- tetragonal CaPdIn6 (space group P4/mmm, tetragonal): DFT-r2SCAN size of the Pd NMR quadrupolar coupling CQ 14.6 MHz, highest-frequency Pd NQR line 4.37 MHz
- tetragonal Mg(BH4)2 (space group P4_2nm, tetragonal): DFT-r2SCAN size of the B NMR quadrupolar coupling CQ 0.411 MHz, highest-frequency B NQR line 0.224 MHz